crystal, case, functional, remark, result
reaction Cu(CH3N(CH2)CH2CH(CH3)O)(dmap)* → Cu(dmap)* + CH3N(CH2)CH2CH(CH3)O* on Al/Cu-terminated θ-CuAl2(101), dmap: 1-dimethylamino-2-propoxide, optB88-vdW//rev-vdW-DF2, this method puts whole depositions too far uphill; the surface itself rearranges, "reaction energy E_rxn, non-interacting separate adsorbates -1.11 eV"
decomposition of adsorbed Ti(C₆H₆)₂(NH₃) to adsorbed Ti(C₆H₆)₂ and adsorbed NH₃ on N/Ti-terminated TiN(100), -, r2SCAN+rVV10//rev-vdW-DF2, this method puts whole depositions too far uphill, "reaction energy E_rxn, non-interacting separate adsorbates -0.92 eV"
"BPSG (Si₂₈B₆P₄O₇₅ model, Si:B:P = 14:3:2)", "reaction P-O + CH3OH → P-OCH3 + H-O of one molecule with one P-O bond, one typical site, d(P–O) = 1.59 Å, ∠P–O–Si = 129°, attacked P coordination 4 O, leaving O coordination 1 P + 1 Si", rev-vdW-DF2 on r2SCAN+rVV10 geometries, the same calculation in r2SCAN+rVV10 missed its lab check on reaction energies; the glass is a bond-switching model, E(product) − E(empty glass) − E(free molecule) 0.08 eV
bare Al(111) surface, "reaction F* + SiF3* → SiF4 (ligand's removal by a reducing agent's fragment; following SiF4 → SiF3* + F*; the grafted Si is bonded to one Al of the surface), lateral cell area of 1.10 nm²", rev-vdW-DF2//r2SCAN+rVV10, not checked against measurements; other bonds change too; the reference surface isn't in its lowest form, "reaction energy with products at infinite separation 0.24 eV; E_rxn, adsorbed final state, no desorption 0.00 eV; product desorption energy 0.24 eV"
AlClI_ads → AlI_ads + Cl_ads on aluminum-terminated Ni₂Al₃(101̄1), -, RPBE//rev-vdW-DF2, this method puts whole depositions too far uphill, "reaction energy E_rxn, non-interacting separate adsorbates -0.57 eV"
reaction TaCp2(NH)* → TaCp(NH)* + (Cp)* on N-terminated ε-TaN(10-11), -, r2SCAN+rVV10//rev-vdW-DF2, this method puts whole depositions too far uphill, "reaction energy E_rxn, non-interacting separate adsorbates -0.65 eV"
the reaction Pt(CH3)2(CO)2* → Pt(CH3)(CO)2* + CH3* on Pt(111), -, r2SCAN+rVV10//rev-vdW-DF2, this method puts whole depositions too far uphill; a ligand is bound by another atom than usual, "reaction energy E_rxn, non-interacting separate adsorbates -0.44 eV"
(2×1) Si₀.₅Ge₀.₅(100) with one chlorine atom chemisorbed on each atom of the surface dimers, "etch step (*Si)2SiCl2 + H(g) → (*Si)SiHCl2 + *Si• (H• breaking the Si-Si back bond; once the site has reacted with 1 Cl2), at a site with one Si that starts bonded to Cl at 2.04, Cl at 2.06, Si at 2.33 and Si at 2.33 Å, whose 2.33 Å bond breaks, 1.22 nm² cell", RPBE//r2SCAN+rVV10, not checked against measurements; includes the strain of a crowded layer; one random arrangement of the alloy, ΔE_rxn from isolated reactants to product -1.81 eV
elementary step cyclo[C(CH₂CO)CHCHCHCH]* → cyclo[C(CH₂C)CHCHCHCH]* + O* on the Ir(100) surface, -, optB88-vdW//rev-vdW-DF2, not checked against measurements, "reaction energy E_rxn, non-interacting separate adsorbates 0.01 eV"
Si(100) 2×1 with both atoms of every dimer bearing one F, "etch step (*Si)2(*SiF)CF + F(g) → (*Si)2CF2 + *SiF• (F• breaking the C-Si dimer bond, from the C side; C in place of the reacting Si atom), A = 1.18 nm² per surface cell", RPBE//r2SCAN+rVV10, not checked against measurements; other bonds change too, reaction energy referenced to the separated reactants -4.13 eV
dissociation of adsorbed SiBr₃CH₃ to adsorbed SiBr₃ and CH₃ on Si-terminated TiSi(210) (lattice constants b < c < a), -, optB88-vdW//rev-vdW-DF2, not checked against measurements, "reaction energy E_rxn, non-interacting separate adsorbates -0.71 eV"
decomposition of adsorbed SiBr₃Cl to adsorbed SiBr₃ and adsorbed Cl on silicon-terminated HfSi(210) (indexed with b < c < a), -, optB88-vdW//rev-vdW-DF2, not checked against measurements, "reaction energy E_rxn, non-interacting separate adsorbates -2.41 eV"
reaction HI* → H* + I* on Mo(110) precovered with 1.1 PhMe per nm², lateral cell area: 1.75 nm², RPBE//rev-vdW-DF2, not checked against measurements, "reaction energy E_rxn, non-interacting separate adsorbates -2.46 eV"
dmap dissociation from adsorbed AlH(dmap) on Al-terminated NiAl(100), dmap: 1-dimethylamino-2-propoxide, RPBE//rev-vdW-DF2, this method puts whole depositions too far uphill, "reaction energy E_rxn, non-interacting separate adsorbates -0.05 eV"
amorphous La₂Hf₂O₇ network, "reaction Hf-O + HF → Hf-F + H-O of one molecule with one Hf-O bond, lowest value found among bonds of this type", r2SCAN on r2SCAN+rVV10 geometries, "the same calculation in r2SCAN+rVV10 missed its lab check on reaction energies; a learned potential made the glass; the search is unsure in glasses with a metal; may be too high, as the bonds picked for it gave no value; the attacked bond doesn't fully break", E(product) − E(empty glass) − E(free molecule) -1.47 eV
elementary step cyclo[CCCH₂CHCHCHCHCH]* → cyclo[CCCH₂CHCCHCHCH]* + H* on the Rh(100) surface, -, RPBE//rev-vdW-DF2, not checked against measurements, "reaction energy E_rxn, non-interacting separate adsorbates 0.11 eV"
the reaction SiH3CH3* → CH3* + SiH3* on Si-terminated IrSi(011) (axes b < a < c) precovered with 4.4 PF3 per nm², 1.57 nm² cell, optB88-vdW//rev-vdW-DF2, not checked against measurements; an adsorbed state may be short-lived, "reaction energy E_rxn, non-interacting separate adsorbates -0.31 eV"
decomposition of adsorbed SiH₃SiH to adsorbed SiH₃ and adsorbed SiH on Si/Ti-terminated Ti₅Si₃(0001), -, RPBE//rev-vdW-DF2, not checked against measurements; the program warned about an electronic state, "reaction energy E_rxn, non-interacting separate adsorbates -0.88 eV"
reaction Zr(CH3O)(MeCp)2(CH3)* + H* → Zr(MeCp)2(CH3)* + CH3OH* on Al-terminated D023-ZrAl3(110), -, r2SCAN+rVV10//rev-vdW-DF2, this method puts whole depositions too far uphill, "reaction energy E_rxn, non-interacting separate adsorbates 0.79 eV"
elementary step *SiH₃N(C(CH₃)(NCH(CH₃)₂))(CH(CH₃)₂) → *iPr-amd + *SiH₃ on CoSi₂(110) (Co/Si-terminated), "iPr-amd: N,N'-diisopropylacetamidinate", rev-vdW-DF2, "not checked against measurements; a lower, chelated state may have been missed", "reaction energy E_rxn, non-interacting separate adsorbates -1.65 eV"
"In₂O₃(111) (bixbyite, Ia-3, clean surface)", "etch step *OH + *OH → *O + H2O(g) (H2O forming from OH and a neighbouring OH; once the site has reacted with 2 HCl), 1.78 nm² slab model", HSE06-D3(BJ)//r2SCAN+rVV10, not checked against measurements; the initial surface may have a lower form; the product is barely a minimum, "E(adsorbed products) − E(reactants), before desorption 1.49 eV"
"Ge(111), with one H on each top Ge atom", "etch step F2(g) → F (on a further Ge) + F (on the site's own Ge), with the surface's Ge-Ge and Ge-Ge (the named bond) parted, and Ge-H formed (the first reaction of F2 near the Ge-Ge back bond of (*Ge)3GeH), 1.25 nm² cell", HSE06-D3(BJ)//r2SCAN+rVV10, not checked against measurements, ΔE_rxn from isolated reactants to product -3.92 eV
SiBr₂Cl(ads) → SiBrCl(ads) + Br(ads) on tetragonal MoSi₂(110) (Mo/Si termination), -, rev-vdW-DF2, not checked against measurements, "reaction energy E_rxn, non-interacting separate adsorbates -0.04 eV"
hydroxylated rutile SnO₂(110) with 4.7 terminal and 4.7 bridging OH groups per nm², "reaction O-SnMe3* + H2O → O-SnMe2(OH)* + CH4 (co-reactant's ligand exchange; following O-H* + SnMe4 → O-SnMe3* + CH4; the grafted Sn is bonded to one O of the surface), lateral cell area of 1.29 nm²", RPBE//r2SCAN+rVV10, not checked against measurements; other bonds change too; sensitive to the slab's thickness, "net reaction energy including product desorption, from separated reactants to separated products -0.86 eV; E(adsorbed products) − E(separated reactants), before desorption -0.74 eV; product desorption energy -0.12 eV"
reaction Cu(cyclo[CCHCHCHCH])* → Cu* + cyclo[CCHCHCHCH]* on Al/Cu-terminated η2-CuAl(001) (axes b < c < a), -, RPBE//rev-vdW-DF2, this method puts whole depositions too far uphill, "reaction energy E_rxn, non-interacting separate adsorbates 0.05 eV"
the reaction SiCl2I2* → SiClI2* + Cl* on Si-terminated ZrSi2(021) (axes c < a < b), -, r2SCAN+rVV10//rev-vdW-DF2, not checked against measurements, "reaction energy E_rxn, non-interacting separate adsorbates -1.80 eV"
"SiN:H (Si-rich, amorphous, H content 13 at.%, model Si₅₂N₅₆H₁₆)", "reaction Si-Si + H2 → Si-H + H-Si of one molecule with one Si-Si bond, Si–Si bond of 2.37 Å selected to give a low product energy, with 3 N and 1 Si around the attacked Si and 3 N plus 1 Si on the leaving Si, at angles of 98°, 98° and 117° to the bond", rev-vdW-DF2 on r2SCAN+rVV10 geometries, the same calculation in r2SCAN+rVV10 missed its lab check on reaction energies; the glass is a bond-switching model, E(product) − E(empty glass) − E(free molecule) -0.41 eV
Si₂H₆* + F* → SiH₃SiH₂* + HF* over Ru(0001) at an F precoverage of 11.8 per nm², lateral cell area: 1.02 nm², optB88-vdW//rev-vdW-DF2, not checked against measurements; it may split as it lands; an adsorbed state may be short-lived, "reaction energy E_rxn, non-interacting separate adsorbates -1.21 eV"
the reaction Hf(NH3)CpCl* → Hf(NH2)CpCl* + H* on Hf/N-terminated HfN(100), -, rev-vdW-DF2, this method puts whole depositions too far uphill, "reaction energy E_rxn, non-interacting separate adsorbates -1.65 eV"
reaction Si₃H₈* → SiH₃SiHSiH₃* + H* on Ni-terminated δ-Ni₂Si(100) (axes b < a < c) precovered with 2.9 PF₃ per nm², lateral cell area: 1.05 nm², r2SCAN+rVV10//rev-vdW-DF2, "not checked against measurements; the layer rearranges into a higher form than its reference, and a lower one may exist; an adsorbate has partly split; it may split as it lands", "reaction energy E_rxn, non-interacting separate adsorbates -0.54 eV"
amorphous GeSe, "reaction Ge-Ge + HCl → Ge-Cl + H-Ge of one molecule with one Ge-Ge bond, lowest found in a search over such bonds", r2SCAN on r2SCAN+rVV10 geometries, the same calculation in r2SCAN+rVV10 missed its lab check on reaction energies; a learned potential made the glass, E(product) − E(empty glass) − E(free molecule) -0.16 eV
otherwise clean InN(101̄0) surface, "reaction C2H5* → H* + C2H4(g) (β-hydride elimination; the group's β H atom goes to a surface N atom that is three or more bonds from its site) at two bonded surface atoms (In-C2H5 and N-H), lateral cell area of 1.61 nm²", RPBE//r2SCAN+rVV10, not checked against measurements, "reaction energy with products at infinite separation -0.01 eV; E_rxn, adsorbed final state, no desorption -0.01 eV; product desorption energy 0.00 eV"